DFT results

| crystal | symmetry | system | method | remark | result |
|---|---|---|---|---|---|
| monoclinic hafnia | P21/c, monoclinic | (Ca_{Hf} + V_{O}) complex, 3-fold Hf-coordinated O site, mean distance 2.08 Å, total magnetic moment 0 μB for q = 0 and 1 μB for q = -1, metastable configuration for q = -1 | DD-r2SCAN | the host also self-traps holes; such values missed their lab check | PL FWHM (0 K, hole capture, initial charge -1) 0.54 eV |
| amorphous In-Zn oxide (In:Zn = 1:5) | - | 16 O atoms (those within 4 Å of the defect) at an O vacancy holding two H (charge 0; as two H on metals; the missing O was bonded to 4 Zn; nearest metals Zn at 1.9 Å, Zn at 1.9 Å, Zn at 2.3 Å, Zn at 2.4 Å and Zn at 3.1 Å) | r²SCAN | not checked against measurements; a learned potential made the glass | average initial-state O 1s core-level binding energy shift relative to the same atoms in the defect-free structure 0.01 eV |
| initially clean Si(111)-(2×2) adatom–rest-atom surface after adsorption of 7.8 Br atoms per nm² | - | removal of one surface atom as SiBr2(g), 1.53 nm^2 surface supercell | rev-vdW-DF2//r2SCAN+rVV10 | not checked against measurements; a rebuilt layer, which a real surface needn't reach; an upper bound | energy cost of removal at the easiest site found, with any ligands abstracted from the surface 3.29 eV |
| a shorted capacitor of wurtzite Ga0.67Sc0.33N (0001) between Zr-ended ZrB2(0001) electrodes | - | 8 cation planes thick, ordered alloy with zigzag chains of the rarer cation, AlB2-type ZrB2 strained to fit the film, single domain, at the interface that the polarization points toward | r2SCAN+rVV10 | not checked against measurements; an interface reacted; the film reconstructed here | d(outermost film cations–first electrode plane) 2.74 Å; rumpling of the electrode's first atomic plane 0.09 Å; Bader charge summed over the near half of the electrode, per interface area 10.48 e/nm²; avg. Bader charge, outermost film N -1.73 e; maximum N–cation rumpling at the film's termination (positive for N outward) 1.45 Å |
| reaction Al(CH3CH(CH2)CH3)3Cl* + Ni(tmeda)Cl* → Ni(CH3CH(CH2)CH3)(tmeda)Cl* + Al(CH3CH(CH2)CH3)2Cl* on Al-terminated Ni2Al3(10-11) | - | tmeda: tetramethylethylenediamine | harmonic transition-state theory on rev-vdW-DF2 | this method missed its lab check on barriers; only an estimate, as no saddle converged; further bonds break past the saddle | log10 of the forward rate coefficient in s⁻¹ per surface site at 200 °C, for unit coverages of the reactants -14.3; log10 of the forward rate coefficient in s⁻¹ per surface site at 300 °C, for unit coverages of the reactants -9.2; log10 of the forward rate coefficient in s⁻¹ per surface site at 400 °C, for unit coverages of the reactants -5.7; log10 of the site-normalized backward rate constant in s⁻¹ at unit coverages, 300 °C 13.1 |
| α-Al2O3(1-102) (hydroxylated, terminal OH 4.1/nm², bridging OH 4.1/nm²) | - | ordered monolayer of the aminosilane C12H29NSi (O-H* + R-SiMe2(NMe2) → O-SiMe2R* + HNMe2, R = octyl) | optB88-vdW on rev-vdW-DF2 geometries | this kind of calculation missed its lab check | optimal packing density in terms of energy per molecule, comparing 2.05 and 2.74 2.05 molecules/nm² |
| PtAl | P213, cubic | suspended (100)-oriented film, 0.73 nm in thickness,, ordered adsorption of 4.2 H atoms per nm² on the upper surface of a film 6 atomic layers thick, both surfaces ending in Al/Pt and cut 0.92 Å above the next Al/Pt layer, current flow at 300 K along the in-plane <100> direction that conducts better | PBEsol on rescaled r2SCAN geometries | not checked against measurements | ballistic electrical conductance per unit width with a rigid -0.2 eV shift of the Fermi level 5.15 G₀/nm; ballistic electrical conductance per unit width with a rigid -0.1 eV shift of the Fermi level 4.29 G₀/nm; ballistic electrical conductance per unit width with a rigid +0.1 eV shift of the Fermi level 3.63 G₀/nm; ballistic electrical conductance per unit width with a rigid +0.2 eV shift of the Fermi level 3.41 G₀/nm |
| wurtzite aluminum nitride | P63mc, hexagonal | (Hf_{Al} + Y_{Al}) complex, charge -1, spin 1, about Cs symmetry, nucleus: N with 2 Al at 1.80 Å, 1 Hf at 2.12 Å and 1 Y at 2.20 Å, 2.12 Å from the atom with the most spin | r2SCAN on HSE06 geometries | - | e²Qq/h (¹⁴N) -0.98 MHz; Voronoi spin population of the atom 0.119 electrons |
| quartz (silica) | P3221, trigonal | (C_{Si} + K_{i}) complex, charge 0, spin 1/2, about C1 symmetry, nucleus: Si with 4 O at 1.60 to 1.62 Å, 2.86 Å from the atom with the most spin | DD-PBE0 on HSE06 geometries | - | Voronoi spin population of the atom 0.015 electrons |
| amorphous In-Ga-Zn oxide (In:Ga:Zn = 1:1:2) | - | O atom (neighbours Ga at 1.82 Å (which has 4 O), Zn at 1.95 Å (4 O), In at 2.11 Å (5 O)), defect-free, quenched sample 5, 1 eV broadening, energy scale calibrated to ZnO's measured peak | r2SCAN with a full core hole | such values missed their lab check; a learned potential made the glass | O K-edge absorption threshold (taken at a cross-section of 0.25 Mb) 531.93 eV; O K-edge XAS centroid (528–548 eV) 538.63 eV; O K-edge XANES peak energy (peak 1 of 3) 535.0 eV; energy of the 2nd of 3 peaks in the O K-edge XANES 536.9 eV; O K-edge absorption peak energy (3rd of 3 peaks) 545.4 eV |
| gas-phase ligand exchange between CuCl and Ga(CH3)3 to form Cu(CH3) and Ga(CH3)2Cl | - | - | ωB97X-D3(BJ) | - | Cu–C internuclear separation for the new bond in the first-listed product 1.91 Å; BO_Mayer(Cu–C) of the new bond in product 1 1.11; charge on Cu in the first product from Hirshfeld population analysis 0.27 e; length of the new gallium–chlorine bond in the second reaction product 2.17 Å; Mayer bond order of the second product's new gallium–chlorine bond 1.04; Hirshfeld charge of the gallium atom in the second product 0.53 e |
| Mo(110)-(2×1) with 0.5 ML of O in threefold hollow sites | - | C atom (in C12H10Co2O6; bonded to 3 C and Co) of reacted dicobalt hexacarbonyl tert-butylacetylene (rearranged), adsorbate coverage of 0.55 per nm² | PBEsol ΔSCF on r2SCAN+rVV10 geometries | its lab check passed, but had no case like this; other products may be lower | C 1s binding energy (referenced to the Fermi level, calibrated to one measured line) 284.64 eV |
| Bi substituted at the Ni position in non-crystalline Ni55W45 | - | averaged over sites | r²SCAN | not checked against measurements; a learned potential made the glass | substitutional defect formation energy (bulk Bi and bulk Ni reservoirs) 2.65 eV |
| SH,H-co-terminated Ge(100)-(2×1), one SH and one H per dimer, with same-side placement of every SH in the row | - | etch step (*Ge)2(*GeH)Ge(SH) + HF(g) → (*Ge)(*GeH)GeF(SH) + *GeH (HF breaking the Ge-Ge back bond), site Ge coordinated initially by S (2.26 Å) plus Ge (2.45, 2.46, 2.50 Å), 1.28 nm² surface cell | r2SCAN+rVV10 | - | d(Ge–F) of the new bond in the product 1.77 Å; d(Ge–H) of the new bond in the product 1.53 Å |
| amorphous GaZnO_x (Ga/Zn = 2/1) | - | O atom (bonded to 2 Ga and 2 Zn at 1.93 to 2.01 Å), pristine, quenched model 4 | r2SCAN with semicore states | such values missed their lab check; a learned potential made the glass | ¹⁷O quadrupolar coupling constant C_Q 2.67 MHz |
| Cl adatom on bare GaN(10-10) | - | - | transition-state theory on r2SCAN+rVV10 | this method missed its lab check on barriers | single-path hopping rate in the second most favourable direction at 25 °C 4.1e-15 s⁻¹; single-path hopping rate in the second most favourable direction at 100 °C 1.2e-09 s⁻¹; single-path hopping rate in the second most favourable direction at 250 °C 0.0019 s⁻¹; single-path hopping rate in the second most favourable direction at 400 °C 5.2 s⁻¹ |
| clean GaAs(001)-c(4×4)β surface | - | reaction Sb(CH3)3(g) → Sb(CH3)2* + CH3* (dissociative adsorption) at the two atoms of one dimer (bare As and bare As), central dimer of the block, 1.28 nm² surface cell | rev-vdW-DF2//r2SCAN+rVV10 | r2SCAN+rVV10 missed its lab check on barriers; one fragment hasn't reached its own site; other bonds change too | barrier for the reverse reaction 1.23 eV |
| amorphous GaZnO_x (Ga/Zn = 1/5) | - | O atom (bonded to 1 Ga and 3 Zn; 2.89 Å from the defect) at an O vacancy with one H 2.3 Å away (charge -1; as H on metal; the missing O was bonded to 1 Ga and 3 Zn; the metals nearest to the vacant site are Zn at 1.3 Å, Ga at 1.5 Å, Zn at 2.0 Å, Zn at 2.4 Å and Zn at 3.5 Å) | HSE06 on r2SCAN geometries | such values missed their lab check; a learned potential made the glass; metals trap two of the electrons, and in HSE06 such forms are almost never as stable as charge +1 | ¹⁷O quadrupolar coupling constant C_Q -2.00 MHz |
| hexagonal cadmium selenide | - | Ag_{i} defect | HSE06 + a hydrogenic model with r2SCAN's band mass | a lower state may be missing; spin-orbit coupling matters here, and is left out; less sure for a partly filled d or f shell; this method missed its lab check | donor level (0/1+) above Ev 1.57 eV; donor level (0/1+) below Ec 0.02 eV |
| amorphous InGaO_x (In/Ga = 1/1) | - | O atom (bonded to 3 In and 1 Ga; 3.42 Å from the defect) at an O vacancy (charge +2; the missing O was bonded to 3 Ga; nearest metals Ga at 2.0 Å, Ga at 2.2 Å, Ga at 2.3 Å, Ga at 3.2 Å and In at 3.5 Å) | r²SCAN | not checked against measurements; a learned potential made the glass; without the cell's charged background, about 0.2 eV higher per unit of positive charge; with the core hole its sign may differ | initial-state chemical shift of the O 1s binding energy from its mean in the defect-free film 0.78 eV; ΔEB(O 1s, initial state) with respect to the same site in the defect-free cell 0.15 eV |
| the aqueous cleavage of the Ge-O bond of GeH2(GeH3)-OH (a cluster model of germanium) by F⁻ | - | 3 further explicit waters, etchant at 1 mol/L, associative path | ωB97M-V/C-PCM//B3LYP-D4 | this method missed its lab check; rough, as its top isn't a saddle | Δ‡G at 25 °C (greatest increase from the reactants or any preceding local minimum) 93.5 kJ/mol; log10 of the Eyring rate constant per bond (s⁻¹) at 25 °C and 1 M etchant -3.6 |
| Si-O bond breaking by H3PO4(aq) in SiO2 modeled as a Si(OSiH3)(OH)2-OSiH3 cluster | - | no additional explicit waters, 1 M etchant, associative alternative to the lowest path found | PBE0-D3(BJ)/SMD//B3LYP-D4 | this method missed its lab check | Δ‡G at 25 °C (greatest increase from the reactants or any preceding local minimum) 77.8 kJ/mol |
| amorphous In-Ga-Zn oxide (In:Ga:Zn = 10:1:1) | - | In atom (bonded to 6 O; 3.57 Å from the defect) at an O vacancy with one H 3.3 Å away (charge -1; as H on metal; the missing O was bonded to 2 Ga and 1 Zn; the metals nearest to the vacant site are Ga at 1.6 Å, In at 2.0 Å, Ga at 2.2 Å, Zn at 3.3 Å and In at 3.7 Å) | r²SCAN | such values missed their lab check, which had only other elements; a learned potential made the glass; it may ionize in a larger cell; metals trap two of the electrons, and in HSE06 such forms are almost never as stable as charge +1; includes a lasting rearrangement of the glass | ¹¹⁵In NQCC (C_Q) 146 MHz; electric field gradient asymmetry parameter 0.56 |
| platinum | Fm-3m, cubic | non-close-packed step running along [11-2] on the (111) surface, no reconstruction, monolayer-high, from the (243) vicinal surface with 8.3 Å wide terraces | RPBE on rescaled PBEsol geometries | such dipoles came out smaller than the few measured ones | electric dipole moment of one repeat length of step (positive for work function change ΔΦ < 0) 0.247 D |